DFT results

Task: estimate the r2SCAN+rVV10 result for polar orthorhombic (Pca21) Hf0.5Zr0.5O2 with Ce on 6.25% of the cation sites (clamped to the polar phase's (001) plane at +1% biaxial strain, in its own lowest orientation, one quasi-random Hf15Zr15Ce2O64 cell).
Answer: cell volume normalised by the number of cation sites 34.32 Å3 and mean in-plane stress (tensile positive) 2.8 GPa

Task: estimate the PBE0-D3(BJ)//ωB97X-D3(BJ) result for gaseous Mo(PH3) (name: (phosphine)molybdenum) (remark: not checked against measurements; a species has a lower, rearranged form).
Answer: vertical ionization energy 5.67 eV, adiabatic IE 5.62 eV and vertical electron affinity (VEA) 0.20 eV

Task: estimate the r2SCAN+rVV10 result for the reaction Ru(tmm)(CO)3 → Ru(tmm)(CO)2* + CO (Ru(tmm)(CO)3 = tricarbonyl(trimethylenemethane)ruthenium) at a full inhibitor layer of trimethoxy(phenyl)silane (bound by SiPh(OMe)3 + H* → SiC8H11O2* + CH4O; 2.1 per nm²), less one molecule per cell, on a-SiO2 with an OH site density of 4.1 sites/nm² (1.45 nm² cell) (remark: not checked against measurements; one patch of a glass that a learned potential made; the reference layer relaxed to a lower form; the slab has a lower form).
Answer: ΔE_rxn (separated reactants → adsorbed products) 0.67 eV and net reaction energy with reactants and products at infinite separation 0.81 eV

Task: estimate the scalar-relativistic ωB97M-V result for an isolated pair of neutral Se atoms (lowest electronic state found, classical scattering by the repulsive part of the potential, by centre-of-mass energy) (remark: not checked against measurements).
Answer: momentum-transfer cross section at 100 eV 4.20 Å², momentum-transfer cross section at 300 eV 2.57 Å², momentum-transfer cross section at 1000 eV 1.41 Å² and momentum-transfer cross section at 3000 eV 0.737 Å²

Q: What does transition-state theory on r2SCAN+rVV10 give for the reaction Ta(NMe2)5 → Ta(NMe2)4* + NMe2* (Ta(NMe2)5 = pentakis(dimethylamido)tantalum) at a full inhibitor layer of butanethiol (bound by BuSH → C4H9S* + ½ H2; 6.1 per nm²) on bare Cu(111) surface (1.48 nm² cell, gas at 10 Pa) (remark: not checked against measurements; a higher saddle may lie on the way; a product has no bond to the surface, and might desorb; a surface atom is drawn up, over an unknown barrier; from a constrained structure, not a true saddle; the product can fall back, so it assumes a further step that takes 1 s; with estimated vibrations)?
A: The common logarithm of the net per-site reaction rate in s⁻¹ at 150 °C, competition from other reactions ignored is -44.1, the common logarithm of the net per-site reaction rate in s⁻¹ at 250 °C, competition from other reactions ignored is -38.5 and the common logarithm of the net per-site reaction rate in s⁻¹ at 350 °C, competition from other reactions ignored is -34.7.

Q: What does HSE06 give for Cu incorporated on the Ti sublattice in anatase (TiO2) (charge -1, spin 1, about D2d symmetry, nucleus: Ti with 6 O at 1.90 to 2.01 Å, 3.01 Å from the atom with the most spin, mean of 4 alike) (remark: hardly checked against measurements for such a metal)?
A: The principal value of A(⁴⁷Ti) with the smallest magnitude is 0.56 MHz, the principal value of A(⁴⁷Ti) with the second-largest magnitude is 0.66 MHz, the principal titanium-47 hyperfine parameter of greatest magnitude is 1.14 MHz and the a_iso^core(⁴⁷Ti) is -0.12 MHz.

Task: estimate the r2SCAN-D4//ωB97X-D3(BJ) result for the vapor-phase elimination of atomic O from COI2 to give CI2 (remark: not checked against measurements).
Answer: bond dissociation energy D_0 7.45 eV

Task: estimate the optB88-vdW//rev-vdW-DF2 result for the splitting of surface-bound SiH2I into surface-bound SiHI and one hydrogen adatom on the silicon/titanium-terminated (131) face of C54 TiSi2 (a-axis shortest, c-axis longest) (remark: not checked against measurements).
Answer: Δ_rE for separately adsorbed species -0.14 eV

Task: estimate the r2SCAN ΔSCF on r2SCAN+rVV10 geometries result for a C atom (bonded to 3 H and O; C-O 1.40 Å) of intact adsorbed Ti(OMe)4 on clean RuAl(110) slab (coverage 1.00 per nm²) (remark: not checked against measurements).
Answer: core-level C 1s binding-energy shift (relative to C bonded to 3 H and O in gaseous Ti(OMe)4, after adding the adsorbate-free surface's work function) -1.34 eV, initial-state part of the C 1s shift (relative to C bonded to 3 H and O in gaseous Ti(OMe)4, after adding the adsorbate-free surface's work function) 1.32 eV and final-state (screening) part of the C 1s shift (relative to C bonded to 3 H and O in gaseous Ti(OMe)4, after adding the adsorbate-free surface's work function) -2.66 eV

Q: What does PBEsol ΔSCF on r2SCAN geometries give for Ta incorporated on the Ga sublattice in hexagonal GaN (charge +2, atom: N with 1 Ta at 1.95 Å and 3 Ga at 2.03 Å, 1.9 Å from the defect) (remark: such values missed their lab check)?
A: The N 1s core-electron binding energy shift (ΔCEBE) relative to the pristine lattice is 1.24 eV.

Q: What does HSE06 give for interstitial B in wurtzite BeO (P63mc)?
A: The nearest-neighbour B–O distance, charge state +1 is 1.22 Å, the nearest-neighbour B–O distance, charge state 0 is 1.28 Å, the nearest-neighbour B–O distance, charge state -1 is 1.37 Å and the nearest-neighbour B–O distance, charge state -3 is 1.48 Å.

Q: What does harmonic transition-state theory on optB88-vdW//rev-vdW-DF2 give for the surface reaction CH3CH2CH_ads → CH3CH2C_ads + H_ads on Al3Sc(111), Al/Sc termination (remark: the same calculation in rev-vdW-DF2 missed its lab check on barriers)?
A: The log10(k_1/s⁻¹), forward step, T = 200 °C is 1.4, the log10(k_1/s⁻¹), forward step, T = 300 °C is 3.6, the log10(k_1/s⁻¹), forward step, T = 400 °C is 5.1 and the log₁₀(k_−1/s⁻¹), reverse step, per site with θ = 1 for each reacting adsorbate, T = 300 °C is 6.8.